First-principles data

CuAu-ordered Ga0.5Al0.5As (space group No. 115), C-on-As substitution, ordered alloy, chemical potentials referenced to the elemental phases by r2SCAN with HSE06 band edges (remark: not checked against measurements) → midgap formation energy 2.12 eV, thermodynamically stable charge state at EF = E_VBM + Eg/2 -1 e
alpha-AlF3 (space group R-3c), interstitial Si, with the pure elements as reservoirs by HSE06 (remark: a lower state may be missing; not checked against measurements) → midgap formation energy 4.93 eV, thermodynamically stable charge state at EF = E_VBM + Eg/2 2 e, defect formation energy ΔHD,q (q = +2, EF = EV) -5.60 eV, defect formation energy ΔHD,q (q = 0, EF = EV) 7.05 eV, defect formation energy ΔHD,q (q = -1, EF = EV) 15.73 eV, defect formation energy ΔHD,q (q = -2, EF = EV) 25.21 eV
monoclinic ordered Ga0.125Al0.875N (space group No. 8), Na in an interstitial position, ordered alloy, chemical potentials referenced to the elemental phases by r2SCAN with HSE06 band edges (remark: a lower state may be missing; not checked against measurements) → midgap formation energy 4.36 eV, thermodynamically stable charge state at EF = E_VBM + Eg/2 1 e
rutile TiO2 (space group P42/mnm), interstitial H, with the pure elements as reservoirs by rev-vdW-DF2 with HSE06 band edges (remark: not checked against measurements) → midgap formation energy -0.86 eV, thermodynamically stable charge state at EF = E_VBM + Eg/2 1 e
zircon-type hafnium silicate, F-on-O substitution, atoms exchanged with reservoirs of the pure elements by rev-vdW-DF2 with HSE06 band edges (remark: not checked against measurements) → midgap formation energy 0.61 eV, thermodynamically stable charge state at EF = E_VBM + Eg/2 1 e
monoclinic gallium oxide, Na-on-Ga substitution, at the 4i position with 6 O nearest neighbours, average bond length 1.99 Å, with elemental reservoirs by HSE06 (remark: not checked against measurements) → midgap formation energy 4.42 eV, thermodynamically stable charge state at EF = E_VBM + Eg/2 -2 e, defect formation energy ΔHD,q (q = +3, EF = EV) 5.01 eV, defect formation energy ΔHD,q (q = +1, EF = EV) 5.70 eV, defect formation energy ΔHD,q (q = -1, EF = EV) 7.20 eV, defect formation energy ΔHD,q (q = -2, EF = EV) 8.65 eV
β-molybdenum disilicide (space group No. 180), F in an interstitial position, atoms exchanged with reservoirs of the pure elements by HSE06 (remark: an unsure finite-size correction; a lower state may be missing; not checked against measurements) → midgap formation energy 2.41 eV, thermodynamically stable charge state at EF = E_VBM + Eg/2 -1 e, defect formation energy ΔHD,q (q = +1, EF = EV) 2.34 eV, defect formation energy ΔHD,q (q = -1, EF = EV) 2.68 eV
zinc-blende cadmium sulfide, Mo in an interstitial position, atoms exchanged with reservoirs of the pure elements by HSE06 (remark: a lower state may be missing; a hybrid suits this metal reservoir poorly; not checked against measurements) → midgap formation energy 2.71 eV, thermodynamically stable charge state at EF = E_VBM + Eg/2 3 e, defect formation energy ΔHD,q (q = +4, EF = EV) -0.74 eV, defect formation energy ΔHD,q (q = +3, EF = EV) -0.45 eV, defect formation energy ΔHD,q (q = +2, EF = EV) 0.61 eV, defect formation energy ΔHD,q (q = +1, EF = EV) 2.02 eV